DFT results

gas-phase reaction Ta(NMe2)5 + NH3 → Ta(NH2)(NMe2)4 + HNMe2 | PBE0-D3(BJ) (remark: not checked against measurements; the barrier from the reactants' complex may be much higher) | enthalpy of activation, ΔH‡, at T = 298 K for a single step, with separated reactants as the zero of enthalpy 15.8 kJ/mol | Eyring activation entropy of one step at 298 K and 1 bar, with separated reactants as reference -170 J/(mol K)
gas-phase reaction Hf(NEtMe)(OMe)3 → HfH(OMe)3 + MeN=CHMe | ωB97M(2)//PBE0-D3(BJ) (remark: not checked against measurements; the saddle lies below the separated products) | ΔH^‡(298 K), single step 164.8 kJ/mol